Computed values

[r²SCAN+rVV10] AgAlHg₂Se₄ (I4̄): calculated band gap = 0.36 eV
[RPBE] TbBr (R-3m), (0001) surface: *OH adsorption energy ΔE from RPBE = -1.22 eV, *OOH adsorption energy ΔE from RPBE = 4.29 eV, difference in adsorption energies ΔΔE_ads(OH − OOH) at the RPBE level = -5.508 eV
[r2SCAN] Cs₂LiNbO₄ (Cmc2₁): modulus of elasticity in shear = 9 GPa, E-modulus = 24 GPa
[r2SCAN] N₅ScU₄ (I4/mmm) (remark: the magnetic order is undecided): site magnetic moment (max.) = 1.42 μ_B, saturation magnetization = 0.00 T, Fermi-level spin polarization magnitude = 0.00 %, magnetic energy difference ΔE = E_other − EFM (lowest-energy other order) = -3 meV per magnetic atom
[the study of a defect in DD-RSH-CAM (with r²SCAN's lattice and size correction)] YAG (Y3Al5O12) (Ia-3d), O vacancy: depth of the deepest CTL from the closest band edge (DD-RSH-CAM functional) = 3.25 eV, anion vacancy donor level below the conduction band minimum (DD-RSH-CAM) = 2.94 eV
[r2SCAN] MoN₄Sc₃ (I4̄3m): formation energy = -1.81 eV atom⁻¹
[r2SCAN] ordered Ge₀.₅Si₀.₅S₂ (I4̄), Fe interstitial: binding energy (BE) of one additional Fe atom = -1.58 eV, ΔV on adding one Fe atom = 6.0 Å³, change in the cell's net magnetic moment due to a single iron interstitial = 2 μ_B
[r2SCAN] B₆TaZr₂ (P6/mmm), (112̄1)-oriented surface: WF = 4.25 eV
[r2SCAN] OSc₅ (C2/c): Wulff shape elongation = 1.03, flatness of the minimum-surface-energy crystal shape = 1.036, percentage of total facet area from the dominant form in the equilibrium morphology = 17 %, average surface energy of the equilibrium crystal shape = 1.25 J m-2, energy of formation for a particle 5 nanometres in size = -0.781 eV atom⁻¹, ECS sphericity = 0.96
[r2SCAN] GeLi₃NaO₄ (I4/m): density = 3.14 g/cm^3, E_coh = 4.42 eV atom⁻¹
[derived from HSE06, and from the study of self-trapping (r²SCAN, with the carrier's self-interaction removed), with any spin-orbit correction] weberite-type Ho₃O₇Ta (remark: 4f levels left out): calculated energy gap, corrected for any spin-orbit coupling, minus the depth of the self-trapped hole (STH) state measured from the VBM = 3.08 eV
[r2SCAN] Ge₂LuNi₂ (I4/mmm), (104)-oriented surface, spin polarisation off: surface energy = 1.30 J m-2
[r2SCAN] GeN₄SnZn₂ (Pc): magnetization M = 0.00 Bohr magnetons per atom
[RPBE] N₈Sc₃Ti₅ (R3̄m), (011̄2)-oriented surface: DFT-RPBE adsorption energy Ead of molecularly adsorbed N₂ = -0.10 eV
[HSE06] CdCu₂In₂Se₅ (Cm): calculated minimum direct energy gap = 0.57 eV, calculated electronic band gap Eg with SOC included = 0.54 eV
[r2SCAN] Ba₂InPt₂ (C2/c): density = 9.37 g/cm^3, decomposition energy (negative if stable) = 5 meV atom⁻¹, E_coh = 4.41 eV atom⁻¹, density of states at the Fermi energy = 0.30 per eV per atom
[r²SCAN+rVV10] BiPd₂Po (P6̄m2): density = 11.51 g/cm^3, decomposition energy (negative if stable) = -12 meV atom⁻¹, E_coh = 3.78 eV atom⁻¹, density of states at the Fermi energy = 0.45 per eV per atom
[r2SCAN] Sc2RhGa8 (P4/mmm): density = 6.74 g/cm^3, decomposition energy (negative if stable) = 0 meV atom⁻¹, E_coh = 3.84 eV atom⁻¹, density of states at the Fermi energy = 0.32 per eV per atom
[the study of a defect (r²SCAN, against HSE06's band edges)] K2NiF4-type dicalcium germanate, Cu incorporated on the Ca sublattice: defect formation energy (DFE) with EF at the center of the band gap, under defect-favoring growth conditions = 1.32 eV
[the study of adsorption in HSE06+D4 (starting from r²SCAN's structures)] AgAl₃Lu₂ (R3̄m), (022̄1)-oriented surface: HSE06-D4 adsorption energy of OH = -2.14 eV, ΔE_Cl* (HSE06+D4) = -2.63 eV, E_ads(Cl) − E_ads(OH) (HSE06+D4) = -0.48 eV
[r2SCAN] Y8CrNi8Bi7 (F-43m), (100) surface: surface energy = 1.13 J m-2
[HSE06] MgHg2CdTe4 (I-42m): calculated minimum direct energy gap = 1.11 eV
[a search for surface states (r²SCAN)] O₆Sn₃W (R3̄) (remark: a learned potential puts a cut that couldn't be used 0.21 J/m² lower): calculated total in-gap energy width of surface states = 0.00 eV, calculated intrusion of filled surface bands into the bulk gap = 0.00 eV, calculated extension of empty surface states into the gap from the conduction band edge = 0.00 eV
[BEEF-vdW, on RPBE's structures] SSb₃Sc₅ (P6₃/mcm), (112̄2)-oriented surface: BEEF-vdW oxygen adsorption energy E_ads = -3.31 eV
[r2SCAN] Nb₆Pd₇ (R3̄m), (101̄4)-oriented surface: WF = 4.14 eV
[r2SCAN] Hf₂Ni₁₂P₇ (P6̄): modulus of elasticity in shear = 79 GPa, E-modulus = 210 GPa
[r2SCAN] Lu₁₂O₂₈Ta₃W (P1) (remark: the magnetic order is undecided): site magnetic moment (max.) = 0.38 μ_B, saturation magnetization = 0.02 T, magnetic energy difference ΔE = E_other − EFM (lowest-energy other order) = 0.0 meV per magnetic atom
[r2SCAN] Ca₄₇O₁₆Sn₁₆V (I4/mmm): calculated band gap = 0.09 eV
[HSE06] V6O13 (C2): magnetization M = 0.00 Bohr magnetons per atom
[HSE06] Ga₃SbTe₃ (Cm): calculated band gap = 0.72 eV
[r2SCAN] InNi₄Tm (F4̄3m): density = 10.33 g/cm^3, decomposition energy (negative if stable) = -43 meV atom⁻¹, density of states at the Fermi energy = 0.74 per eV per atom
[r2SCAN] GaLiN₂Sr (C2/m): magnetization M = 0.00 Bohr magnetons per atom